First-principles data

| Formula | Space group | Case | Functional | Remark | Result |
|---|---|---|---|---|---|
| zinc-blende gallium monoarsenide | No. 216 | hydrogen at an interstitial site (Hᵢ), net charge +1 e | r2SCAN | such values missed their lab check; one k-point can split like atoms by about 0.3 eV | initial-state As 3d core-level shift ΔEB with respect to the perfect crystal for the atom at 1.5 Å from the defect centre 0.81 eV; initial-state contribution to the As 3d XPS binding-energy shift from the pristine crystal, averaged over 3 atoms 3.2 Å from the defect centre 0.37 eV; initial-state contribution to the As 3d XPS binding-energy shift from the pristine crystal, averaged over 6 atoms 4.2 Å from the defect centre 0.25 eV |
| CuAu-I ordered InGaAs2 | P-4m2 | Si on Ga's site next to interstitial H, In and Ga in alternate (001) planes (the real alloy is mostly random), charge 0 | r2SCAN | such values missed their lab check; one k-point can split like atoms by about 0.3 eV | initial-state contribution to the As 3d XPS binding-energy shift from the pristine crystal, averaged over 3 atoms 2.5 Å from the defect centre 0.17 eV; initial-state contribution to the As 3d XPS binding-energy shift from the pristine crystal, averaged over 2 atoms 3.6 Å from the defect centre 0.01 eV; initial-state As 3d core-level shift ΔEB with respect to the perfect crystal for the atom at 3.7 Å from the defect centre -0.25 eV; initial-state As 3d core-level shift ΔEB with respect to the perfect crystal for the atom at 3.8 Å from the defect centre -0.01 eV |